zincblende BN, Be_B–S_N, charge 0, atom: S with 3 B at 1.77 Å and 1 Be at 1.85 Å, part of the defect / HSE06 ΔSCF on r2SCAN geometries (remark: such values missed their lab check, which had only other elements) / core-level S 2p binding-energy shift (relative to S on N's site at charge +1): -1.47 eV
GaN, Be_Ga–S_N, charge 0, atom: S with 1 Be at 2.14 Å and 3 Ga at 2.24 to 2.25 Å, part of the defect / r2SCAN ΔSCF (remark: such values missed their lab check, which had only other elements) / core-level S 2p binding-energy shift (relative to S on N's site at charge +1): -0.74 eV / initial-state part of the S 2p shift (relative to S on N's site at charge +1): -0.79 eV / final-state (screening) part of the S 2p shift (relative to S on N's site at charge +1): 0.05 eV
β-Ga₂O₃, Be_Ga–S_O, charge +3, on the O site with 4 Ga at 1.87 to 2.07 Å and the Ga site with 6 O at 1.94 to 2.07 Å, atom: S with 2 O at 1.58 to 1.59 Å, 1 Be at 2.12 Å and 1 Ga at 2.48 Å, part of the defect / r2SCAN ΔSCF (remark: such values missed their lab check, which had only other elements) / core-level S 2p binding-energy shift (relative to S on O's site at charge 0): 5.67 eV / initial-state part of the S 2p shift (relative to S on O's site at charge 0): 5.36 eV / final-state (screening) part of the S 2p shift (relative to S on O's site at charge 0): 0.31 eV
4H-SiC (P63mc), S on C's site next to Si on C's site, 4H polytype, charge 0, on the C site with 4 Si at 1.88 to 1.90 Å and the C site with 4 Si at 1.89 Å, atom: S with 4 Si at 2.14 to 2.46 Å, part of the defect / r2SCAN ΔSCF (remark: such values missed their lab check, which had only other elements) / core-level S 2p binding-energy shift (relative to S on C's site at charge +2): -1.42 eV / initial-state part of the S 2p shift (relative to S on C's site at charge +2): -1.34 eV / final-state (screening) part of the S 2p shift (relative to S on C's site at charge +2): -0.08 eV
m-HfO₂, Al_Hf–S_O, charge +3, on the O site with 3 Hf at 2.04 to 2.14 Å, atom: S with 2 O at 1.57 to 1.61 Å, 1 Al at 2.30 Å and 2 Hf at 2.68 to 3.32 Å, part of the defect / r2SCAN ΔSCF (remark: such values missed their lab check, which had only other elements) / core-level S 2p binding-energy shift (relative to S on O's site at charge 0): 6.02 eV / initial-state part of the S 2p shift (relative to S on O's site at charge 0): 5.60 eV / final-state (screening) part of the S 2p shift (relative to S on O's site at charge 0): 0.42 eV
2H-MoS₂ (No. 194), V_Mo–Hᵢ, 2H polytype, at the measured lattice, charge -3, atom: S with 2 Mo at 2.35 to 2.36 Å, 2.5 Å from the defect / HSE06 ΔSCF on r2SCAN geometries (remark: such values missed their lab check, which had only other elements; an unsure alignment) / core-level S 2p binding-energy shift (relative to the perfect crystal): -2.54 eV
zincblende ZnS, Al_Zn–Hᵢ, charge 0, atom: S with 1 Al at 2.32 Å and 3 Zn at 2.34 to 2.37 Å, 2.3 Å from the defect / HSE06 ΔSCF on r2SCAN geometries (remark: such values missed their lab check, which had only other elements) / core-level S 2p binding-energy shift (relative to the perfect crystal): 0.08 eV